the Hf_Si defect in the topmost plane of the Si-terminated (10-12) surface of NbSi2 was studied in rev-vdW-DF2, where its height of Hf above the clean surface's top atoms equals 0.38 Å, its displacement of Hf from the lattice site equals 0.59 Å, its distance from Hf to the nearest Si equals 2.63 Å, its distance from Hf to the nearest Nb equals 2.74 Å, its Bader charge of Hf equals 0.72 e and its largest displacement of a host atom equals 0.15 Å. Within rev-vdW-DF2, the Si-terminated (112) slab of tetragonal MoSi2 with Hf substituted at one Si site 2.5 Å below the surface is found to have a height of Hf above the clean surface's top atoms of -2.39 Å, a displacement of Hf from the lattice site of 0.15 Å, a distance from Hf to the nearest Si of 2.64 Å, a distance from Hf to the nearest Mo of 2.69 Å, a Bader charge of Hf of 1.23 e and a largest displacement of a host atom of 0.42 Å. Within rev-vdW-DF2, Hf replacing one Si atom at a depth of 3.1 Å in Ni-terminated δ-Ni2Si(100) (indexed with b < a < c) (remark: metastable, as a structure with a displaced host atom lies lower) is found to have a height of Hf above the clean surface's top atoms of -2.89 Å, a displacement of Hf from the lattice site of 0.18 Å, a distance from Hf to the nearest Ni of 2.42 Å, a Bader charge of Hf of 1.35 e and a largest displacement of a host atom of 0.34 Å. Hf_Rh in RhSi(011) (structure type MnP, Si termination, depth 0.5 Å) (indexed with b < a < c) was studied in rev-vdW-DF2, where its height of Hf above the clean surface's top atoms equals 0.09 Å, its displacement of Hf from the lattice site equals 0.67 Å, its distance from Hf to the nearest Si equals 2.59 Å, its distance from Hf to the nearest Rh equals 2.69 Å, its Bader charge of Hf equals 1.36 e and its largest displacement of a host atom equals 0.26 Å. the Hf_Si defect in the topmost plane of the Si-terminated (111) surface of NiSi2 was studied in rev-vdW-DF2, where its height of Hf above the clean surface's top atoms equals 0.40 Å, its displacement of Hf from the lattice site equals 0.40 Å, its distance from Hf to the nearest Ni equals 2.49 Å, its distance from Hf to the nearest Si equals 2.86 Å, its Bader charge of Hf equals 1.28 e and its largest displacement of a host atom equals 0.06 Å. Within rev-vdW-DF2, substitutional Hf at a site 2.1 Å below the Mo(110) surface is found to have a height of Hf above the clean surface's top atoms of -2.13 Å, a displacement of Hf from the lattice site of 0.00 Å, a distance from Hf to the nearest Mo of 2.74 Å, a Bader charge of Hf of 1.02 e and a largest displacement of a host atom of 0.10 Å. Hf in place of one Co atom in the top plane of the ferromagnetic Co(0001) surface was studied in rev-vdW-DF2, where its height of Hf above the clean surface's top atoms equals 0.46 Å, its displacement of Hf from the lattice site equals 0.46 Å, its distance from Hf to the nearest Co equals 2.58 Å, its Bader charge of Hf equals 1.20 e, its change in the slab's magnetic moment equals -4.3 μB and its largest displacement of a host atom equals 0.06 Å. Within rev-vdW-DF2, substitutional Hf at a top-layer Al site of the Al/Sc-terminated Al3Sc(111) surface is found to have a height of Hf above the clean surface's top atoms of 0.06 Å, a displacement of Hf from the lattice site of 0.06 Å, a distance from Hf to the nearest Sc of 2.93 Å, a distance from Hf to the nearest Al of 2.94 Å, a Bader charge of Hf of 0.31 e and a largest displacement of a host atom of 0.06 Å.